First-principles data

amorphous As29Sb24Se47 was studied in HSE (remark: a learned potential made the glass), where its calculated E_gap (excl. tail states) equals 1.888 eV. amorphous S₅₇.₄Se₂₄.₆Ge₁₈ was studied in r²SCAN+D3 (remark: a learned potential made the glass), where its calculated E_gap (excl. tail states) equals 2.247 eV. amorphous Te₆₁Ge₃₉ was studied in HSE (remark: a learned potential made the glass), where its calculated E_gap (excl. tail states) equals 1.184 eV. Within HSE, amorphous Se₄₃.₂Ge₃₆Te₈.₈Si₇Sb₅ (remark: a learned potential made the glass) is found to have a calculated E_gap (excl. tail states) of 1.848 eV. amorphous Te₄₂.₄Se₃₄.₆Ge₂₃ was studied in HSE (remark: a learned potential made the glass), where its calculated E_gap (excl. tail states) equals 1.672 eV. Within HSE, amorphous Se₅₁Ge₂₉Si₂₀ (remark: a learned potential made the glass) is found to have a calculated E_gap (excl. tail states) of 2.043 eV. amorphous Ge29As13Sb13Te45 was studied in r²SCAN+D3 (remark: a learned potential made the glass), where its calculated E_gap (excl. tail states) equals 0.996 eV. Within HSE, amorphous Te₇₃.₁Ga₁₅S₁₁.₉ (remark: a learned potential made the glass) is found to have a calculated E_gap (excl. tail states) of 1.286 eV. Within HSE, amorphous S₅₃Ge₃₇Si₁₀ (remark: a learned potential made the glass) is found to have a calculated E_gap (excl. tail states) of 2.489 eV. Within HSE, amorphous Te₇₂Si₂₀Sb₈ (remark: a learned potential made the glass) is found to have a calculated E_gap (excl. tail states) of 1.619 eV. Within r²SCAN+D3, amorphous Ge32Sb11Te30.2Se26.8 (remark: a learned potential made the glass) is found to have a calculated E_gap (excl. tail states) of 1.152 eV. amorphous As₅₉S₄₁ was studied in HSE (remark: a learned potential made the glass), where its calculated E_gap (excl. tail states) equals 2.277 eV. amorphous Ge27Sb13Se31.8S28.2 was studied in HSE (remark: a learned potential made the glass), where its calculated E_gap (excl. tail states) equals 2.238 eV. Within HSE, amorphous Te₈₀Si₁₄Ga₆ (remark: a learned potential made the glass) is found to have a calculated E_gap (excl. tail states) of 1.466 eV. amorphous As52Te48 was studied in HSE (remark: a learned potential made the glass), where its calculated E_gap (excl. tail states) equals 1.388 eV. amorphous Se₅₃Ge₂₇Sb₁₁As₉ was studied in r²SCAN+D3 (remark: a learned potential made the glass), where its calculated E_gap (excl. tail states) equals 1.505 eV. Within r²SCAN+D3, amorphous Ge25Sb9Te66 (remark: a learned potential made the glass) is found to have a calculated E_gap (excl. tail states) of 0.892 eV. amorphous Se₆₁.₆Si₂₀Te₁₈.₄ was studied in r²SCAN+D3 (remark: a learned potential made the glass), where its calculated E_gap (excl. tail states) equals 1.619 eV. Within HSE, amorphous As32S68 (remark: a learned potential made the glass) is found to have a calculated E_gap (excl. tail states) of 2.708 eV. Within r²SCAN+D3, amorphous Te₆₈Ge₂₅Si₇ (remark: a learned potential made the glass) is found to have a calculated E_gap (excl. tail states) of 0.983 eV.